Calculated properties

Calculations on InGa4As4Sb in Imm2 with GGA-PBEsol (remark: without LO-TO splitting) yield a highest-frequency Γ mode without LO–TO splitting of 257 cm-1. With GGA-PBEsol, we obtain for ScZrZn3 in Cmcm (remark: without LO-TO splitting) a highest-frequency Γ mode without LO–TO splitting of 252 cm-1. Calculations on IrCo2Pt in R-3m with GGA-PBEsol (remark: without LO-TO splitting) yield a highest-frequency Γ mode without LO–TO splitting of 267 cm-1. With GGA-PBEsol, we obtain for SrBiO2Cl in P21/m (remark: without LO-TO splitting) a highest-frequency Γ mode without LO–TO splitting of 577 cm-1. With SevenNet-0 (machine-learned potential), we obtain for Ba2Ca2SbBiS in I4mm (remark: without LO-TO splitting) a highest-frequency Γ mode without LO–TO splitting of 337 cm-1. Calculations on Ti2TaBi in P4/mmm with GGA-PBEsol (remark: without LO-TO splitting) yield a highest-frequency Γ mode without LO–TO splitting of 238 cm-1. With GGA-PBEsol, we obtain for Y2TeS in P63/mmc (remark: without LO-TO splitting) a highest-frequency Γ mode without LO–TO splitting of 323 cm-1. With PET-OMAD-S (machine-learned potential), we obtain for TaNbC2 in R3m (remark: without LO-TO splitting) a highest-frequency Γ mode without LO–TO splitting of 715 cm-1. Calculations on MgHg2SeTe2 in Cm with GGA-PBEsol (remark: without LO-TO splitting) yield a highest-frequency Γ mode without LO–TO splitting of 277 cm-1. Calculations on V2Pd5 in C2/c with MEAM (force field) (remark: without LO-TO splitting) yield a highest-frequency Γ mode without LO–TO splitting of 254 cm-1. Calculations on Mg4PtPdGe2 in P-6m2 with PET-MAD-S 1.6 (machine-learned potential) (remark: without LO-TO splitting) yield a highest-frequency Γ mode without LO–TO splitting of 319 cm-1. Calculations on Zr2PS2 in R-3m with rVV10 (remark: without LO-TO splitting) yield a highest-frequency Γ mode without LO–TO splitting of 370 cm-1. With PET-OMat-S (machine-learned potential), we obtain for SrNiAl2 in R3m (remark: without LO-TO splitting) a highest-frequency Γ mode without LO–TO splitting of 367 cm-1. Calculations on Cs2TlAs in P2_1/m with GGA-PBEsol (remark: without LO-TO splitting) yield a highest-frequency Γ mode without LO–TO splitting of 126 cm-1. Calculations on Pd6Cu2Ge in P-62m with MACE-MPA-0 (machine-learned potential) (remark: without LO-TO splitting) yield a highest-frequency Γ mode without LO–TO splitting of 208 cm-1. Calculations on Li2HgHF6 in C2/m with GGA-PBEsol (remark: without LO-TO splitting) yield a highest-frequency Γ mode without LO–TO splitting of 1614 cm-1. With PET-OMat-S (machine-learned potential), we obtain for CaMg4La5 in P4/mmm (remark: without LO-TO splitting) a highest-frequency Γ mode without LO–TO splitting of 196 cm-1. Calculations on CaRhP in I4_1md with GGA-PBEsol (remark: without LO-TO splitting) yield a highest-frequency Γ mode without LO–TO splitting of 374 cm-1. Calculations on MnPtGe in P-6m2 with r²SCAN (remark: without LO-TO splitting) yield a highest-frequency Γ mode without LO–TO splitting of 235 cm-1. With GGA-PBEsol, we obtain for CsInBr2 in C2/c (remark: without LO-TO splitting) a highest-frequency Γ mode without LO–TO splitting of 103 cm-1. Calculations on V4Ni2P3 in Amm2 with r²SCAN (remark: without LO-TO splitting) yield a highest-frequency Γ mode without LO–TO splitting of 452 cm-1. Calculations on Pr2Pt2In in P4/mbm with PET-OMat-S (machine-learned potential) (remark: without LO-TO splitting) yield a highest-frequency Γ mode without LO–TO splitting of 150 cm-1. Calculations on KLiPdCl6 in P312 with LDA (remark: without LO-TO splitting) yield a highest-frequency Γ mode without LO–TO splitting of 373 cm-1. Calculations on Ag5Zn2Ga4 in C2/m with GGA-PBEsol (remark: without LO-TO splitting) yield a highest-frequency Γ mode without LO–TO splitting of 195 cm-1. With GGA-PBEsol, we obtain for LaRuNiGa2 in P4/nmm (remark: without LO-TO splitting) a highest-frequency Γ mode without LO–TO splitting of 241 cm-1. With GGA-PBEsol, we obtain for W3GeSi5 in I4mm (remark: without LO-TO splitting) a highest-frequency Γ mode without LO–TO splitting of 446 cm-1. Calculations on TaNb2Co9 in R-3m with r²SCAN (remark: without LO-TO splitting) yield a highest-frequency Γ mode without LO–TO splitting of 297 cm-1. Calculations on Cs2CuBrCl6 in I4/mmm with GGA-PBEsol (remark: without LO-TO splitting) yield a highest-frequency Γ mode without LO–TO splitting of 369 cm-1. Calculations on In2Ga2S5Se in C2 with GGA-PBEsol (remark: without LO-TO splitting) yield a highest-frequency Γ mode without LO–TO splitting of 342 cm-1. Calculations on Zr2TiN in P6_3/mmc with PET-OMat-S (machine-learned potential) (remark: without LO-TO splitting) yield a highest-frequency Γ mode without LO–TO splitting of 461 cm-1. With GGA-PBEsol, we obtain for Li2PtO3 in C2/m (remark: without LO-TO splitting) a highest-frequency Γ mode without LO–TO splitting of 595 cm-1. Calculations on BeZnS2 in Pmc2_1 with GGA-PBEsol (remark: without LO-TO splitting) yield a highest-frequency Γ mode without LO–TO splitting of 582 cm-1.